[transition-state theory on optB88-vdW//r2SCAN+rVV10] a-HfO2 (6.7 OH/nm²), reaction [C6H6N]* + Ru(tmm)(CO)3 → [C6H6N]Ru(tmm)(CO)2* + CO (Ru(tmm)(CO)3 = tricarbonyl(trimethylenemethane)ruthenium) at a full inhibitor layer of aniline (bound by aniline + OH* → C6H6N* + H2O; 4.2 per nm²), A = 1.19 nm², P = 10 Pa (remark: not checked against measurements; from a constrained structure, not a true saddle; one patch of a glass that a learned potential made; with estimated vibrations): lg(k/s⁻¹) for the reaction starting from the adsorbed state, 250 °C = -26.9
[transition-state theory on optB88-vdW//r2SCAN+rVV10] amorphous Si3N4 with 4.3 NH2 and 4.3 NH per nm², carrying the product of Ru(tmm)(CO)3 → Ru(tmm)(CO)2* + CO, reaction Ru(tmm)(CO)2* + H2 → Ru(tmm)(CO)(H2)* + CO, A = 1.16 nm², P = 10 Pa (remark: not checked against measurements; a lower path may exist; its edge-sharing tetrahedra may be unusually reactive; one patch of a glass that a learned potential made; the slab has a lower form; with estimated vibrations): lg(k/s⁻¹) for the reaction starting from the adsorbed state, 250 °C = -5.7
[transition-state theory on HSE06-D3(BJ)//r2SCAN+rVV10] amorphous SiO2 with 4.1 OH per nm², reaction [C5H13O2Si]* + Mo(cht)(CO)3 → [C5H13O2Si]Mo(cht)(CO)2* + CO (Mo(cht)(CO)3 = tricarbonyl(cycloheptatriene)molybdenum) at a full inhibitor layer of trimethoxy(propyl)silane (bound by Si(nPr)(OMe)3 + H* → SiC5H13O2* + CH4O; 2.8 per nm²), less one molecule per cell,, 1.45 nm² cell, gas at 10 Pa (remark: not checked against measurements; from a constrained structure, not a true saddle; one patch of a glass that a learned potential made; the constraint may raise the top; the slab has a lower form; with estimated vibrations): lg(k/s⁻¹) for the reaction starting from the adsorbed state, 250 °C = -8.2
[transition-state theory on rev-vdW-DF2//r2SCAN+rVV10] a-Al2O3 (7.2 OH/nm²), reaction Mo(CO)6 → Mo(CO)5* + CO at a full inhibitor layer of butanoic acid (bound by nPrCOOH + OH* → C4H7O2* + H2O; 4.5 per nm²), A = 1.11 nm², P = 10 Pa (remark: not checked against measurements; a surface atom is drawn up, over an unknown barrier; from a constrained structure, not a true saddle; one patch of a glass that a learned potential made; the slab has a lower form; with estimated vibrations): lg(k/s⁻¹) for the reaction starting from the adsorbed state, 250 °C = -38.1
[transition-state theory on optB88-vdW//r2SCAN+rVV10] clean Ru(0001), reaction RuO4 → RuO3* + O* at a full inhibitor layer of butylphosphonic acid (bound by BuPO3H2 → PC4H10O3* + ½ H2; 5.7 per nm²), A = 1.57 nm², P = 10 Pa (remark: not checked against measurements; each molecule is taken to wait as the bound ion; from a constrained structure, not a true saddle; includes a rearrangement of the surface; the adsorbed precursor is ionized, so this holds only at about one per cell; the inhibitors move aside, over an unknown barrier; the reference layer relaxed to a lower form; the top may be a constrained point on the way into the layer; with estimated vibrations): lg(k/s⁻¹) for the reaction starting from the adsorbed state, 250 °C = -15.5
[transition-state theory on rev-vdW-DF2//r2SCAN+rVV10] clean W(110), reaction [C2H5O]* + Hf(NMe2)4 → NMe2* + [C2H5O]Hf(NMe2)3 (Hf(NMe2)4 = tetrakis(dimethylamido)hafnium) at a full inhibitor layer of ethanol (bound by EtOH → C2H5O* + ½ H2; 6.7 per nm²), less one molecule per cell,, A = 1.48 nm², P = 10 Pa (remark: not checked against measurements; from a constrained structure, not a true saddle; its electronic state is in doubt; the reference layer relaxed to a lower form; with estimated vibrations): lg(k/s⁻¹) for the reaction starting from the adsorbed state, 250 °C = -25.8